Calculations on O-vacancy defect in a-In-Ga-Zn-O of metal composition In:Ga:Zn = 10:1:1 (atomic) with HSE06 + transition-state theory with r²SCAN prefactors (remark: a learned potential made the glass; not checked against measurements) yield a standard deviation over samples of E_a for defect diffusion, charge state +2, T from 100 to 400 °C of 0.25 eV.